H2TaNbO6 [R3]
functional: DFT-PBEsol
mean electron mass: 0.69 electron masses

anti-CdCl2-type Cs2O, ε_biax = -3.6% in the (0001) plane
functional: WC
mean electron mass: 0.36 electron masses

W2Mo2Se7Te [P3m1, no. 156]
functional: GFN1-xTB (tight binding)
remark: doubtful: it relaxed to a cell whose proportions differ from the given one's by over 8%
mean electron mass: 0.77 electron masses

Mg3STe2 [P3m1, no. 156]
functional: GLLB-SC
mean electron mass: 0.27 electron masses